DFT results

LiTcO4·3H2O in P63mc; r2SCAN+rVV10; electrons per atom (filled shells, Tc 4d) 4.2; band centre from the valence band top (filled shells, Tc 4d) -4.06 eV; electrons per atom (filled shells, O 2p) 4.8; band centre from the valence band top (filled shells, O 2p) -2.17 eV; electrons per atom (filled shells, H 1s) 0.3; band centre from the valence band top (filled shells, H 1s) -6.00 eV